First-principles data

Pm-3m Fe4N(111) on P-3c1 Mg4Nb2O9(0001) | r2SCAN+rVV10 (remark: this method failed a lab check: work of separation) | interface separation energy 1.37 J/m^2
Pm-3m MgAg(100) on I41/amd ZrSiO4(110) | r2SCAN+rVV10 (remark: this method failed a lab check: work of separation) | interface separation energy 1.02 J/m^2
cubic TiN(100) on rhombohedral SrSn2As2(0001) | r2SCAN+rVV10 | interface separation energy 0.577 J/m^2 | shortest interatomic distance across the interface 3.02 Å | Φ(TiN) − Φ(SrSn2As2) -0.931 eV
orthorhombic CaTiO3(001) on tetragonal AlInP2(100) [zincblende (110)] | r2SCAN+rVV10 | interface separation energy 1.74 J/m^2 | shortest interatomic distance across the interface 1.81 Å | interface dipole barrier -2.46 eV
cubic ZrIr3(100) on NaCl-type PaAs(100) | r2SCAN+rVV10 | interface separation energy 5.12 J/m^2 | shortest interatomic distance across the interface 2.73 Å | Φ(ZrIr3) − Φ(PaAs) 1.85 eV
rhombohedral CuGaO2(01-12) on tetragonal Sr3SiO5(101) | r2SCAN+rVV10 | interface separation energy 1.46 J/m^2 | shortest interatomic distance across the interface 1.84 Å | interface dipole barrier 1.08 eV
rhombohedral Ga2O3(01-12) on orthorhombic MgSiN2(010) | r2SCAN+rVV10 | interface separation energy 3.45 J/m^2 | shortest interatomic distance across the interface 1.68 Å | interface dipole barrier 0.736 eV
cubic NaCl(100) on rhombohedral SmSI(0001) | r2SCAN+rVV10 | interface separation energy 0.184 J/m^2 | shortest interatomic distance across the interface 3.36 Å | interface dipole barrier 0.188 eV
orthorhombic MgSiN2(100) on hexagonal ZnO(10-10) | r2SCAN+rVV10 | interface separation energy 3.36 J/m^2 | shortest interatomic distance across the interface 1.72 Å | interface dipole barrier -0.0529 eV
cubic HfN(100) on hexagonal BeO(10-10), coincidence cell 2 | r2SCAN+rVV10 (remark: this method failed a lab check: work of separation) | interface separation energy 0.930 J/m^2
cubic CdTe(110) on rhombohedral Al2O3(01-12) | r2SCAN+rVV10 | interface separation energy 0.536 J/m^2 | shortest interatomic distance across the interface 2.38 Å | interface dipole barrier 0.322 eV
cubic BaO(100) on cubic BaTe(100) | r2SCAN+rVV10 | interface separation energy 0.412 J/m^2 | shortest interatomic distance across the interface 2.54 Å | interface dipole barrier -1.34 eV